DFT results

crystal & symmetry & method & remark & result \\
\hline
rhombohedral SnCd$_{4}$Te$_{5}$ & #160 & r2SCAN & - & calculated minimum direct band gap 1.191 eV \\
trigonal V$_{10}$Si$_{6}$C & #162 & PET-MAD-S 1.6 (machine-learned potential) & without LO-TO splitting & maximum zone-center phonon frequency (no LO-TO splitting) 602 cm-1 \\